First-principles data

PBE gives the Mg3Zn2O5(1 0 0) surface in C2/m (12.8 Å film) (remark: doubtful: it includes the strain energy of another functional's geometry) a surface energy γ of 2.89 J m-2.
vdW-DF2 predicts that the indium sesquioxide(0 0 1) surface in C2/m (6.6 Å film) (remark: doubtful: it includes the strain energy of another functional's geometry) has a surface energy γ of 0.74 J m-2.
MACE-MPA-0 (machine-learned potential) gives the In2Ga2P3Bi(0 1 0) surface in Cm (4.1 Å film) a surface energy γ of 0.37 J m-2.
PBEsol gives the B1 aluminium nitride(1 1 0) surface (4.3 Å film) a surface energy γ of 3.69 J m-2.
SevenNet-l3i5+D3(BJ) (machine-learned potential) gives the (100) surface of NaZnP in P4/nmm (8.0 Å film) a surface energy γ of 0.72 J m-2.
WC predicts that the (11-20) surface of Sn2GeSeTe2 in P3m1 (4.3 Å film) (remark: doubtful: it includes the strain energy of another functional's geometry) has a surface energy γ of 0.33 J m-2.
PBE gives the InAlNSb(11-20) surface in R3m (7.9 Å film) a surface energy γ of 0.26 J m-2.
PBEsol gives the (010) surface of Sb4Se3Te3 in C2/m (4.1 Å film) a surface energy γ of 0.25 J m-2.
PET-OMat-S (machine-learned potential) predicts that the Zr2CSi(0 1 0) surface in Pmc21 (15.1 Å film) has a surface energy γ of 1.90 J m-2.
PBE gives the (100) surface of Sr2InSbN4 in C2/m (17.4 Å film) a surface energy γ of 1.56 J m-2.
PBEsol gives the C14 ScMn2(10-10) surface in P63/mmc (8.4 Å film) (remark: doubtful) a surface energy γ of 2.20 J m-2.
PBE+rVV10L predicts that the WMoN2(1 0 0) surface in Pnnm (9.8 Å film) (remark: doubtful: it includes the strain energy of another functional's geometry) has a surface energy γ of 2.47 J m-2.